monoclinic P21/c HfO2 with 6.25% cation-site Gd doping and 1.56% of O sites vacant for charge compensation, +2% biaxial strain relative to the polar phase's (001) plane, lowest-energy orientation for this phase, one Hf30Gd2O63 SQS cell by r2SCAN+rVV10 -> Z*(Gd), mean 3.94 e, Z*(Hf), mean 5.11 e, Z*(O), mean -2.56 e
gaseous InH2(OiPr), name: dihydrido(isopropoxo)indium by CCSD(T)//ωB97X-D3(BJ) (remark: not checked against measurements) -> vertical ionization energy 9.47 eV, first adiabatic ionization energy 8.74 eV, electron affinity at the fixed neutral geometry 0.15 eV, electron affinity (adiabatic) 0.72 eV, vertical detachment energy of the anion 1.54 eV